Simulation summary

formula; space group; case; functional; remark; result
Nb3 Si2; P4/mbm; strontium on the niobium site (Sr_Nb) (6-fold site), 1/18 substitution; r²SCAN; -; density of states within about 0.4 eV of the Fermi level 0.489 states/eV per atom
NbMo2C3; P-62c; -; PBEsol; -; energy of formation -0.22 eV per atom
Au1 Ca1 Ga1 In1 (100); C2/m; 10.4 Å thick layer; HISS; doubtful; density of states within about 0.2 eV of the Fermi level 0.310 states/eV per atom
Ag2 Ca1 Ga1 S4; I-42m; oxygen on the sulfur site (O_S), 1/16 substitution; HSE06; -; substitution energy -0.94 eV